formula	system	theory	remark	result
amorphous phase of In-Ga-Zn-O with 10:1:1 cation stoichiometry	In atom (bonded to 6 O; 2.73 Å from the defect) at two interstitial H from a split H2 (charge 0; as one H on metal and a hydroxyl; the metals nearest to either H are In at 1.9 Å, In at 2.0 Å, In at 2.5 Å, In at 2.6 Å and In at 2.7 Å)	LAK on r2SCAN geometries	such values missed their lab check, which had only other elements; a learned potential made the glass	quadrupole coupling C_Q of ¹¹⁵In 232 MHz
amorphous InGaO_x (In/Ga = 2/1)	In atom (bonded to 6 O; 2.37 Å from the defect) at interstitial H (charge -1; as a hydroxyl; nearest metals In at 2.4 Å, In at 2.5 Å, In at 2.5 Å, In at 2.6 Å and Ga at 3.0 Å)	r2SCAN meta-GGA	such values missed their lab check, which had only other elements; a learned potential made the glass; metals trap two of the electrons, and in HSE06 such forms are almost never as stable as charge +1; includes a lasting rearrangement of the glass	quadrupole coupling C_Q of ¹¹⁵In -193 MHz; field-gradient asymmetry η 0.75